Simulation summary

crystal; symmetry; functional; result
Li2TaO3; Immm; r²SCAN; "average phonon frequency of the Li atoms 381 1/cm; average phonon frequency of the Ta atoms 154 1/cm; average phonon frequency of the O atoms 434 1/cm"
monoclinic WHgO₄; C2/c, no. 15; r²SCAN; "average phonon frequency of the Hg atoms 95 1/cm; average phonon frequency of the W atoms 190 1/cm; average phonon frequency of the O atoms 458 1/cm"
Ca2VO4; I-42d; r2SCAN+U; "average phonon frequency of the Ca atoms 224 1/cm; average phonon frequency of the V atoms 339 1/cm; average phonon frequency of the O atoms 404 1/cm"
tetragonal CrCoNiO₄; P4₁22, no. 91; r2SCAN+U; "average phonon frequency of the Ni atoms 242 1/cm; average phonon frequency of the Co atoms 233 1/cm; average phonon frequency of the Cr atoms 317 1/cm; average phonon frequency of the O atoms 459 1/cm"
rhombohedral VMgO₂; R-3m, no. 166; r2SCAN+U; "average phonon frequency of the Mg atoms 345 1/cm; average phonon frequency of the V atoms 267 1/cm; average phonon frequency of the O atoms 444 1/cm"
tetragonal BaSi₂P₂; P4₂mc, no. 105; r²SCAN; "average phonon frequency of the Ba atoms 78 1/cm; average phonon frequency of the Si atoms 325 1/cm; average phonon frequency of the P atoms 264 1/cm"
orthorhombic TiSrSi₂O₇; Cmcm, no. 63; r²SCAN; "average phonon frequency of the Sr atoms 119 1/cm; average phonon frequency of the Ti atoms 354 1/cm; average phonon frequency of the Si atoms 606 1/cm; average phonon frequency of the O atoms 487 1/cm"
triclinic TaLa₃O₇; P-1, no. 2; r²SCAN; "average phonon frequency of the La atoms 139 1/cm; average phonon frequency of the Ta atoms 169 1/cm; average phonon frequency of the O atoms 382 1/cm"
Na6CdO4; P42/nmc; r²SCAN; "average phonon frequency of the Na atoms 214 1/cm; average phonon frequency of the Cd atoms 121 1/cm; average phonon frequency of the O atoms 328 1/cm"
tetragonal Pb₂RbBr₅; I4/mcm, no. 140; r2SCAN+rVV10; "average phonon frequency of the Rb atoms 67 1/cm; average phonon frequency of the Pb atoms 57 1/cm; average phonon frequency of the Br atoms 91 1/cm"
KAsOF4; P21/c; r²SCAN; "average phonon frequency of the K atoms 117 1/cm; average phonon frequency of the As atoms 337 1/cm; average phonon frequency of the O atoms 530 1/cm; average phonon frequency of the F atoms 337 1/cm"
CaCu6O8; Fm-3m; r²SCAN; "mean phonon frequency 348 1/cm; Debye temp. (from avg. phonon frequency) 668 K; largest phonon band gap 0 1/cm; E_ZPE 64.7 meV/atom; gravimetric heat capacity at constant volume (298 K) 0.529 J/g·K"
triclinic ZnP; P-1, no. 2; r²SCAN; "average phonon frequency of the Zn atoms 136 1/cm; average phonon frequency of the P atoms 285 1/cm"
monoclinic ThCu₂Ba₂Se₅; C2/m, no. 12; r2SCAN+rVV10; "average phonon frequency of the Ba atoms 84 1/cm; average phonon frequency of the Cu atoms 115 1/cm; average phonon frequency of the Th atoms 101 1/cm; average phonon frequency of the Se atoms 138 1/cm"
LaCo2As2; I4/mmm; r²SCAN; "average phonon frequency of the La atoms 106 1/cm; average phonon frequency of the Co atoms 184 1/cm; average phonon frequency of the As atoms 180 1/cm"
trigonal Bi₂Mg₂Sr; P-3m1, no. 164; r2SCAN+rVV10; "average phonon frequency of the Sr atoms 98 1/cm; average phonon frequency of the Mg atoms 203 1/cm; average phonon frequency of the Bi atoms 75 1/cm"
orthorhombic BaP; Pbca, no. 61; r2SCAN+rVV10; "average phonon frequency of the Ba atoms 84 1/cm; average phonon frequency of the P atoms 215 1/cm"
cubic Al₄CoZnO₈; F-43m, no. 216; r2SCAN+U; "average phonon frequency of the Zn atoms 205 1/cm; average phonon frequency of the Co atoms 233 1/cm; average phonon frequency of the Al atoms 429 1/cm; average phonon frequency of the O atoms 522 1/cm"
α-BiSeO₃Cl; -; r²SCAN; "average phonon frequency of the Bi atoms 91 1/cm; average phonon frequency of the Se atoms 245 1/cm; average phonon frequency of the Cl atoms 146 1/cm; average phonon frequency of the O atoms 409 1/cm"
CsYZnSe3; Cmcm; r2SCAN+rVV10; "average phonon frequency of the Cs atoms 58 1/cm; average phonon frequency of the Y atoms 141 1/cm; average phonon frequency of the Zn atoms 142 1/cm; average phonon frequency of the Se atoms 138 1/cm"
orthorhombic WTa; Imma, no. 74; r²SCAN; "average phonon frequency of the Ta atoms 149 1/cm; average phonon frequency of the W atoms 154 1/cm"
triclinic ordered Hf₀.₂₅Zr₀.₇₅O₂; P1, no. 1; r²SCAN; "average phonon frequency of the Hf atoms 160 1/cm; average phonon frequency of the Zr atoms 228 1/cm; average phonon frequency of the O atoms 452 1/cm"
monoclinic Ag₂SrGeSe₂S₂; C2, no. 5; r²SCAN; "average phonon frequency of the Ag atoms 73 1/cm; average phonon frequency of the Sr atoms 82 1/cm; average phonon frequency of the Ge atoms 206 1/cm; average phonon frequency of the Se atoms 137 1/cm; average phonon frequency of the S atoms 225 1/cm"
trigonal Pd₂MnO₆; P-31m, no. 162; r2SCAN+rVV10; "average phonon frequency of the Mn atoms 317 1/cm; average phonon frequency of the Pd atoms 267 1/cm; average phonon frequency of the O atoms 497 1/cm"